Crystal, Space group, Functional, Shear modulus [GPa], Young's modulus [GPa], experiment
ErAgTe₂, P-42₁m, r²SCAN+rVV10, 25, 63, -
Y₃NiGe₂, Pnma, PBEsol, 47, 119, -
wurtzite ZnSe, P63mc, r2SCAN, 30, 77, "ZnSe (F-43m): shear modulus = 28.5 GPa (polycrystal), Young's modulus = 70.97 GPa"
TiGeSi, C2/c, r2SCAN, 106, 251, -
BiRhO₃, Pnma, r²SCAN+rVV10, 70, 189, -
Zr₈O₃N₂, R-3m, r2SCAN, 56, 152, -
MnIrSi, Pnma, r2SCAN, 92, 235, -
Sn7GeO16, Immm, r2SCAN, 101, 261, -
ordered Sn₀.₇₅Ge₀.₂₅, P-4m2, r2SCAN, 29, 72, -
Sc3AlO6, R-3, r2SCAN, 95, 246, -
CsLuZnTe₃, Cmcm, r²SCAN+rVV10, 16, 39, -
Cu2CdSiS4, Pmn21, r2SCAN, 31, 83, -
HfZrSeS₅, Pm, r²SCAN+D4, 22, 55, -
Y₅Si₃H, P6₃/mcm, r2SCAN, 61, 146, -
zinc cyanamide, I-4m2, r²SCAN+rVV10, 17, 48, -
BaCu₂(AsO₄)₂, P2₁/c, r2SCAN, 23, 62, -
BaSrZnP₂, Cmc2₁, r²SCAN+rVV10, 29, 72, -
BiScO₄, P2/c, r²SCAN+rVV10, 68, 179, -
PbCu₆O₂(SeO₃)₂Cl₅, C2/m, r²SCAN+U, 11, 30, -
InGa₂Te₃, C2/m, LDA, 15, 38, -
Sr2CoTeO6, P21/c, r²SCAN+U, 57, 151, -
TbAgOS, P4/nmm, r2SCAN, 38, 101, -
Cd₂SiO₅, Imm2, r2SCAN, 16, 44, -
InSb2S3, P-3m1, r²SCAN+rVV10, 10, 27, -